Simulation summary

formula & symmetry & system & method & remark & surface energy [J/m²] \\
\hline
divanadium carbide(01$\bar{1}$3) surface & P$\bar{3}$m1, #164 & - & r²SCAN & - & 3.04 \\
Zn(NH$_{3}$)CO$_{3}$(100) surface & Pna2$_{1}$, #33 & - & r2SCAN+rVV10 & - & 0.46 \\
V$_{2}$CAs(10$\bar{1}$0) surface & P6$_{3}$/mmc, #194 & - & r²SCAN & - & 1.60 \\
Mo$_{15}$Y$_{16}$O$_{48}$Te(01$\bar{1}$) surface & P$\bar{1}$, #2 & - & r2SCAN+U & - & 1.45 \\
SnCu$_{2}$Tl$_{2}$S$_{4}$(001) surface & Ibam, #72 & - & r²SCAN & may be polar & 0.53 \\
Y2Pd4Zn3 & Cmce & (021) surface & r²SCAN & - & 1.27 \\
Al$_{15}$Ca$_{2}$Sr$_{2}$(01$\bar{1}$5) surface & R$\bar{3}$m, #166 & - & r²SCAN & - & 0.64 \\
Ge$_{3}$TeSe$_{2}$(001) surface & C2/m, #12 & - & r2SCAN+rVV10 & - & 0.14 \\
PbBe$_{2}$Zr$_{2}$(100) surface & P4/mbm, #127 & - & r²SCAN & - & 1.75 \\
PbPd$_{2}$BaAs(112) surface & P4/nmm, #129 & - & r²SCAN & - & 0.56 \\
Cu$_{3}$SrSi$_{2}$(21$\bar{3}$1) surface & P6/mmm, #191 & - & r²SCAN & - & 0.80 \\
SbTe2F6 & P-1 & (01-1) surface & r2SCAN+rVV10 & perhaps lowered by a distortion & 0.23 \\
CdAg$_{2}$GeTe$_{3}$Se(221) surface & Cm, #8 & - & r2SCAN+rVV10 & - & 0.40 \\
WPd7 & I4/mmm & (116) surface & r²SCAN & - & 1.75 \\
Al$_{2}$GeS(211) surface & I$\bar{4}$2d, #122 & - & r²SCAN & - & 0.84 \\
WTaKO$_{6}$(010) surface & Ima2, #46 & - & r²SCAN & - & 0.92 \\
Mo$_{8}$RhSc$_{15}$O$_{48}$(100) surface & Fmm2, #42 & - & r²SCAN & - & 0.93 \\
HgAg$_{2}$SiTeSe$_{3}$(101) surface & P1, #1 & - & r2SCAN+rVV10 & - & 0.34 \\
MnCo5Ga4 & P4/mmm & (103) surface & r²SCAN & - & 1.90 \\
Sn$_{2}$Ni$_{2}$Gd(100) surface & P4/nmm, #129 & - & r²SCAN & - & 1.18 \\
PtYAs(11$\bar{2}$8) surface & P6$_{3}$/mmc, #194 & - & r²SCAN & - & 1.11 \\
Ni$_{3}$Ca$_{2}$Si$_{2}$(102) surface & Pmma, #51 & spin polarization neglected & r²SCAN & - & 1.35 \\
Ga$_{3}$Ca$_{2}$(311) surface & Fdd2, #43 & - & r²SCAN & - & 0.86 \\
Zr3Zn3O & Fd-3m & (331) surface & r²SCAN & - & 1.73 \\
Sc3Zn3N & Fd-3m & (100) surface & r2SCAN+rVV10 & - & 2.01 \\
Zn$_{31}$PbO$_{16}$Se$_{16}$(30$\bar{1}$) surface & C2, #5 & - & r²SCAN & - & 0.55 \\
Zr$_{5}$O$_{2}$(100) surface & C2/c, #15 & - & r²SCAN & - & 1.89 \\
Ir$_{3}$TiMg$_{2}$(11$\bar{2}$0) surface & P$\bar{3}$m1, #164 & - & r²SCAN & - & 2.25 \\
BiY$_{2}$O$_{2}$(101) surface & I4/mmm, #139 & - & r²SCAN & - & 0.85 \\
LuFe4B & P6/mmm & (20-21) surface & r²SCAN & - & 2.43 \\
ordered HgSe$_{0.75}$S$_{0.25}$(010) surface & Pmn2$_{1}$, #31 & - & r2SCAN+rVV10 & perhaps lowered by a distortion & 0.27 \\
Be$_{4}$V(103) surface & I4/mmm, #139 & - & r²SCAN & - & 2.32 \\